Simulation summary

With r2SCAN, we obtain for TaFe2Ru [#216] a shortest Fe–Fe bond length of 2.61 Å, a Ta–Fe nearest-neighbor distance of 2.61 Å and a Ta–Ru nearest-neighbor distance of 2.61 Å.